Calculated properties

Cu2O(100) with 5.6 bridging OH per nm² (a model of copper's native oxide), carrying the product of Ru(chd)(CO)3 → Ru(chd)(CO)2* + CO, H2 adsorbed, 1.43 nm² cell; r2SCAN+rVV10; Δμ per cell on adsorption (positive for positive end outward) 0.03 e Å; ZPE correction to the adsorption energy 0.05 eV
OH-terminated amorphous SiO2 (4.1 OH nm⁻²), bis(1-dimethylamino-2-propoxo)copper adsorbed, 1.45 nm² cell; r2SCAN+rVV10 (remark: one patch of a glass that a learned potential made; the slab has a lower form); Δμ per cell on adsorption (positive for positive end outward) 0.88 e Å; ZPE correction to the adsorption energy 0.02 eV; adsorption entropy ΔS_ads at 250 °C and 1 bar, harmonic approximation -232 J/(mol K)